First-principles data

an antiparallel bilayer of CdI2-type ZnBr2 on SnSe2 in AbC BaC stacking, sites lettered from the bottom, anions in capitals, strained to a common lattice by optB86b-vdW (remark: not checked against measurements; sensitive to the choice of valence shells) → total energy relative to the AbC AcB stacking 2.35 meV per unit cell, vertical distance between the nearest atomic planes of adjacent layers 3.184 Å
monolayer SnSSe on monolayer PtSe2, Se-Sn-S from the bottom, in the stacking halfway between AbC AcB and AbC BaC, atomic planes listed from the bottom, A/B/C for anions, layers strained to share one in-plane unit cell by r2SCAN+rVV10 (remark: not checked against measurements) → total energy relative to the AbC AcB stacking 11.91 meV per unit cell, vertical distance between the nearest atomic planes of adjacent layers 3.250 Å, Δφ (electrostatic potential in vacuum, above minus below) -205.6 mV
2L CdBr2 (antiparallel, AbC CbA), sites labeled bottom to top, uppercase for anions and lowercase for cations by optB86b-vdW (remark: not checked against measurements; sensitive to the choice of valence shells) → total energy relative to the AbC AcB stacking 66.84 meV per unit cell, vertical distance between the nearest atomic planes of adjacent layers 3.804 Å
an antiparallel bilayer of MgBr2 on SnSe2 midway between AbC AcB and AbC BaC stacking, sites lettered from the bottom, anions in capitals, strained to a common lattice by DFT (LDA) (remark: not checked against measurements) → total energy relative to the AbC AcB stacking 13.48 meV per unit cell, vertical distance between the nearest atomic planes of adjacent layers 3.215 Å, Δφ (electrostatic potential in vacuum, above minus below) 146.4 mV